Calculated properties

Cu3AlGeS5 [Cc, #9], (150) surface plane / r2SCAN meta-GGA (remark: may be polar) / surface energy γ 0.60 J/m2
L10 PdZn [P4/mmm, #123], (211) surface plane / r2SCAN meta-GGA / work function Φ 4.39 eV
TiW5Ru3Sn [P4/nmm, #129] / r2SCAN meta-GGA / magnetic moment 0.00 μ_B/atom
MgZnSiO4 [Imma, #74] / r2SCAN meta-GGA / r2SCAN-calculated ε_inf 3.28
β-SiC / r²SCANh / high-frequency dielectric constant 6.34 / min. optical phonon freq. (Γ point) 808 1/cm / frequency of the highest optical mode at the Γ point (LO–TO splitting included) 994 1/cm [lab value: electronic permittivity = 6.52 (3C, index squared extrapolated to zero photon energy, refractive index extrapolation)]
CuTiO3 [P1, #1] / r²SCAN+U / bulk modulus B_0 198 GPa
HgAs2 [Pna21, #33] / r2SCAN meta-GGA / mass per unit volume 7.04 g/cc / cohesion energy 2.03 eV per atom
ordered Mg0.5Zn0.5F2 [Cmmm, #65] / r2SCAN meta-GGA / r2SCAN-calculated ε_inf 2.16